[PBE] tetragonal La5SbSe4 in I4/mmm, tetragonal, element: F: absolute value of the volume change per inserted fluorine atom = 6.4 Å³
[r2SCAN] CaEr6Ir2Po2 in Imm2, element: F: absolute value of the volume change per inserted fluorine atom = 2.4 Å³